First-principles data

Compound & System & Method & Remark & Bader charge of the reacting La atom at the transition state [e] & Bader charge of the reacting F atom at the transition state [e] & Bader charge of the reacting H atom at the transition state [e] & Bader charge of the reacting I atom at the transition state [e] \\
\hline
LaF3(0001) & ligand transfer F* + HI → I* + HF, which hands I to a top La atom (originally bonded to 9 F), 1.33 nm² cell & r²SCAN+rVV10 & other bonds change too; the saddle may be that of another motion & 2.35 & -0.77 & 0.57 & -0.59 \\